Computed values

With DD-RSH-CAM with spin-orbit coupling, we obtain for rhombohedral cesium trichlorogermanate a theoretical band gap of 3.18 eV.
Calculations on SnCuY (No. 194) with r2SCAN yield a magnetic moment of 0.00 μB per atom.
Calculations on ZrOSe (No. 129) with r2SCAN yield a volume of 15.0 Å³ per atom.
With r²SCAN+rVV10, we obtain for a CsCl-type AlY(211) slab a surface energy of 1.41 J/m².
Calculations on GdCs5O4 (No. 8) (U: 5, valence: 3) with r²SCAN+U, with Gd³⁺ and U = 5 eV yield a position of the highest filled 4f level by r2SCAN+U of -4.5 eV and a position of the lowest empty 4f level by r2SCAN+U of 7.2 eV.
Calculations on TaSn2InO8 (No. 12) with r2SCAN yield an electronic permittivity of 4.37, a lowest optical vibration at Γ of 93 cm⁻¹ and a highest vibration at Γ, with the longitudinal shift of 820 cm⁻¹.
Calculations on an AlScLa2O6(11-20) slab (No. 148) (against: InP) with band alignment (HSE06, as a correction to r²SCAN) yield a barrier for electrons from InP by HSE06 of 3.17 eV, a barrier for holes from InP by HSE06 of 1.53 eV and a limiting barrier from InP by HSE06 of 1.53 eV.
With r2SCAN, we obtain for TiLi2TeO6 (No. 163) a magnetic moment of 0.00 μB per atom.
Calculations on Au on Pd(100) at +2% strain, at 350 K and 0.01 ML/s with VASP (PBE) yield a terrace barrier of 0.644 eV, a log10 of the islands per cm² of 12.39, a seed left bare at 1 ML of 1.56 % and an atoms swapped into the seed of 2.00 %.
With r2SCAN, we obtain for a Sr2SF2(01-13) slab (No. 164) a surface energy of 0.55 J/m².
With DD-r²SCANH with spin-orbit coupling, we obtain for SnCaSiO5 (No. 15) an excess of the least direct gap over the band gap by DD-r2SCANH of 0.12 eV.
Calculations on CuAgO2 (No. 12) (compare: structure) with BEEF-vdW against the same structure (remark: relaxed again to an a axis 8% longer than its try's) yield an energy in BEEF-vdW above the lower structure in its try's report of -40 meV per atom.
With HSE06, we obtain for vacancy-ordered double perovskite rubidium hexachloropalladate(IV) (No. 225) a formation energy of -1.27 eV per atom.
Calculations on the (10-11) surface of hR24-WB3 (R-3m) with r2SCAN yield a surface energy of 2.89 J/m².
Calculations on Zn2MgF6 (No. 162) with HSE06 yield a theoretical least direct gap of 7.51 eV.
With r²SCAN hyperfine tensors, we obtain for the negatively charged NV center in diamond with a cap germanium atom, a strain of (+2, +1, 0)% and 0.57% carbon-13 abundance a nuclear memories per centre of 0.237.